Nb2Sn4S6Se5Cl (Cm, no. 8), closely spaced dopants; r2SCAN+D3(BJ); energy of the pair relative to the two isolated defects: -0.235 eV
Cu4Zn2Si2TeSe7 (Cc, no. 9), middle dopant–dopant configuration; MACE-MPA-0 (machine-learned potential); energy of the pair relative to the two isolated defects: -0.049 eV
Hf9Se2S16 (C2/m, no. 12), closely spaced dopants; rSCAN (remark: doubtful: it includes the strain energy of another functional's geometry); energy of the pair relative to the two isolated defects: 0.011 eV
Pb6Sn2Se2AsTe5 (R3m), middle pair; MACE-MPA-0 (machine-learned potential) (remark: doubtful: the cell, or its vacuum, may be too small for this result); energy of the pair relative to the two isolated defects: 0.085 eV
NaGa5S9 (P1, no. 1), middle dopant–dopant configuration; DFT-LDA (remark: doubtful: it includes the strain energy of another functional's geometry); energy of the pair relative to the two isolated defects: 0.316 eV
Ag10Au2AlSn3 (Pmm2, no. 25), closely spaced dopants; CHGNet 0.3.0 (machine-learned potential); energy of the pair relative to the two isolated defects: 0.106 eV
Ti5MoSe8 (Pm, no. 6), middle dopant–dopant configuration; HSEsol (remark: doubtful: it includes the strain energy of another functional's geometry); energy of the pair relative to the two isolated defects: -0.055 eV
In6Se7S (C2/m, no. 12), closely spaced dopants; DFT-LDA (remark: doubtful: it includes the strain energy of another functional's geometry); energy of the pair relative to the two isolated defects: -0.020 eV
Ta5CdSe12 (Cm), middle pair; HSE06+D3(BJ) (remark: doubtful: it includes the strain energy of another functional's geometry); energy of the pair relative to the two isolated defects: -0.144 eV
Pb4Hf2Ti2SeO11 (P1, no. 1), large pair separation; r2SCAN meta-GGA (remark: doubtful: the reference from which the result counts may be unsound); energy of the pair relative to the two isolated defects: 0.391 eV
Sc9Ni3PtAu5 (Cm, no. 8), closely spaced dopants; MS1 (remark: doubtful: it includes the strain energy of another functional's geometry); energy of the pair relative to the two isolated defects: 0.104 eV
Hg7ZnAsTe7 (Cm, no. 8), large pair separation; r2SCAN meta-GGA (remark: doubtful: the reference from which the result counts may be unsound); energy of the pair relative to the two isolated defects: 0.004 eV
AgPd11Cu4B2 (Pm), close pair; PET-MAD-S 1.6 (machine-learned potential) (remark: doubtful: the cells may differ in a second way, such as a distortion that only some of them made, so their differences needn't come from the stated change); energy of the pair relative to the two isolated defects: 0.052 eV
MgCd7Se4Te4 (Cm, no. 8), closely spaced dopants; DFT (PBEsol) (remark: doubtful: the cells may differ in a second way, such as a distortion that only some of them made, so their differences needn't come from the stated change); energy of the pair relative to the two isolated defects: -0.245 eV
Pt14BiSi20 (P1), far pair; PET-OMAD-S (machine-learned potential) (remark: doubtful: the cells may differ in a second way, such as a distortion that only some of them made, so their differences needn't come from the stated change); energy of the pair relative to the two isolated defects: 0.145 eV
Bi6S11I (Cm, no. 8), large pair separation; HSE06+D3(BJ) (remark: doubtful: it includes the strain energy of another functional's geometry); energy of the pair relative to the two isolated defects: -0.557 eV
Ag2BC11F10 (Cm, no. 8), middle dopant–dopant configuration; rVV10 (remark: doubtful: the reference from which the result counts may be unsound); energy of the pair relative to the two isolated defects: -1.913 eV
Ti4RuIr7Al4 (Amm2), middle pair; SOGGA (remark: doubtful: it includes the strain energy of another functional's geometry); energy of the pair relative to the two isolated defects: -0.051 eV
In3Ga2AlGeSb5 (C2, no. 5), closely spaced dopants; PET-MAD-S 1.6 (machine-learned potential); energy of the pair relative to the two isolated defects: 0.230 eV
AuAs2OF11 (P1), middle pair; HSE06+D3(BJ) (remark: doubtful: it includes the strain energy of another functional's geometry); energy of the pair relative to the two isolated defects: -0.124 eV
Li12Cu3Se2Br13 (Cm, no. 8), large pair separation; DFT (PBEsol) (remark: doubtful: the reference from which the result counts may be unsound); energy of the pair relative to the two isolated defects: 1.982 eV
Ca10InHg5 (Cmme, no. 67), large pair separation; PET-OMat-S (machine-learned potential); energy of the pair relative to the two isolated defects: 0.012 eV
Cu4Zn2Sn2SeS7 (Cc), far pair; MACE-MPA-0 (machine-learned potential); energy of the pair relative to the two isolated defects: -0.019 eV
Mg2Ac4Ni2O11N (Pm), close pair; DFT (PBEsol) (remark: doubtful: the reference from which the result counts may be unsound); energy of the pair relative to the two isolated defects: -2.344 eV
Pb6SbSnS8 (P1, no. 1), middle dopant–dopant configuration; r2SCAN meta-GGA (remark: doubtful: it includes the strain energy of another functional's geometry); energy of the pair relative to the two isolated defects: -0.231 eV
Mg11MnB4N12 (Amm2, no. 38), large pair separation; r2SCAN meta-GGA (remark: doubtful: the cell, or its vacuum, may be too small for this result); energy of the pair relative to the two isolated defects: 0.052 eV
Na6P2SbSe7 (Cm, no. 8), closely spaced dopants; r2SCAN meta-GGA; energy of the pair relative to the two isolated defects: -1.126 eV
Li17CoO18 (Cm, no. 8), closely spaced dopants; DFT (PBEsol) (remark: doubtful: two programs disagree under PBEsol); energy of the pair relative to the two isolated defects: -3.656 eV
Ta2Mo2SSe6I (Cm, no. 8), middle dopant–dopant configuration; DFT-LDA (remark: doubtful: it includes the strain energy of another functional's geometry); energy of the pair relative to the two isolated defects: 0.095 eV
Au2Ag2GaSn7 (P1, no. 1), large pair separation; rev-vdW-DF2 (remark: doubtful: it includes the strain energy of another functional's geometry); energy of the pair relative to the two isolated defects: -0.033 eV
B24C5As (Cm, no. 8), middle dopant–dopant configuration; DFT (PBEsol) (remark: doubtful: the reference from which the result counts may be unsound); energy of the pair relative to the two isolated defects: 0.330 eV
Ru8PbB9 (Cc, no. 9), middle dopant–dopant configuration; HSE12+SOC (remark: doubtful: it includes the strain energy of another functional's geometry); energy of the pair relative to the two isolated defects: 0.152 eV